[hybrid DFT (HSE06)] O vacancy with added F near the amorphous HfO2/amorphous SiO2 interface, 2.7 Å from interface 1 on the amorphous HfO2 side (remark: one site in one model; includes a wider rearrangement of the stack; a lower structure may be missing; not checked against measurements): binding energy (positive if bound) relative to interstitial F 4.7 Å into the amorphous HfO2, Fermi level at the VBM of amorphous HfO2 = 1.65 eV, Eb (positive if bound) vs. interstitial F 4.7 Å into amorphous HfO2, EF at mid-gap of amorphous HfO2 = 1.65 eV